First-principles data

With r2SCAN+D3(BJ), we obtain for AuO₂F₆ (P1̄, No. 2) (remark: doubtful: the average over energy may be far from the value at the Fermi level itself, and can even change the other way) a density of states within about 0.2 eV of the Fermi level of 0.704 states/eV per atom.
Calculations on MnVAsP (P3m1, No. 156) with DFT-PBEsol yield a density of states within about 0.2 eV of the Fermi level of 0.710 states/eV per atom, a mean Fermi velocity of 2.286 10⁵ m/s, a spin polarisation near the Fermi level of -1.56 % and a largest spin moment on one atom of 1.818 μB.
Calculations on TaNb₂VN₄ (R3m, No. 160) (external pressure of 1.5 GPa) with SCAN yield a density of states within about 0.2 eV of the Fermi level of 0.587 states/eV per atom.
Calculations on TaVCN (Pmm2, No. 25) (+1.5% uniaxial strain parallel to [100]) with DFT-PBE yield a density of states within about 0.2 eV of the Fermi level of 0.681 states/eV per atom, an energy relative to the unstrained cell of 5.053 meV/atom and a uniaxial stress, positive in tension of 10.70 GPa.
With DFT-r2SCAN, we obtain for YP (Fm-3m) a density of states within about 0.2 eV of the Fermi level of 0.081 states/eV per atom.
With revPBE, we obtain for B32 lithium aluminide a density of states within about 0.2 eV of the Fermi level of 0.184 states/eV per atom and a mean Fermi velocity of 5.505 10⁵ m/s.
Calculations on La₂PdAuSi₄ (Amm2, No. 38) with WC yield a density of states within about 0.2 eV of the Fermi level of 0.467 states/eV per atom.
With DFT-r2SCAN, we obtain for BaFeO₃ (P6₃/mmc, No. 194) a density of states within about 0.2 eV of the Fermi level of 0.293 states/eV per atom, a spin polarisation near the Fermi level of -100 % and a largest spin moment on one atom of 1.733 μB.
With DFT (LDA), we obtain for CoAg (R-3m) a density of states within about 0.2 eV of the Fermi level of 1.213 states/eV per atom, a mean Fermi velocity of 3.024 10⁵ m/s, a spin polarisation near the Fermi level of -74.73 % and a largest spin moment on one atom of 1.624 μB.
Calculations on a nanosheet of WReS₂Se₂ with DFT-PBE yield a density of states within about 0.2 eV of the Fermi level of 0.487 states/eV per atom.
With DFT-r2SCAN, we obtain for Nb₂W₃ (I4/mmm, No. 139) a density of states within about 0.2 eV of the Fermi level of 0.498 states/eV per atom.
With DFT-PBEsol, we obtain for MoAl (R3̄m, No. 166) a density of states within about 0.2 eV of the Fermi level of 0.644 states/eV per atom, a mean Fermi velocity of 5.839 10⁵ m/s, an elastic constant C11 of 250.4 GPa, an elastic constant C12 of 202.6 GPa, an elastic constant C13 of 101.3 GPa and an elastic constant C33 of 344.7 GPa.
With DFT-PBEsol, we obtain for FeCo₂Ni (P6̄m2, No. 187) (remark: doubtful) a density of states within about 0.2 eV of the Fermi level of 1.083 states/eV per atom.
With DFT (LDA), we obtain for VPbSSe₃ (P3m1, No. 156) (lattice parameters set to VSnSSe₃ values) a density of states within about 0.2 eV of the Fermi level of 0.644 states/eV per atom, a spin polarisation near the Fermi level of 31.37 % and a largest spin moment on one atom of 0.991 μB.
Calculations on Co₂NiSi₆ (I4/mmm, No. 139) (ε = +2% along [100], all other strain components zero) with DFT-r2SCAN yield a density of states within about 0.2 eV of the Fermi level of 0.230 states/eV per atom, an energy relative to the unstrained cell of 5.077 meV/atom and a uniaxial stress, positive in tension of 6.242 GPa.
With DFT-PBE, we obtain for MnFeSe₂ (P4̄m2, No. 115) a density of states within about 0.2 eV of the Fermi level of 0.792 states/eV per atom, a mean Fermi velocity of 2.505 10⁵ m/s, a spin polarisation near the Fermi level of 11.62 % and a largest spin moment on one atom of 1.691 μB.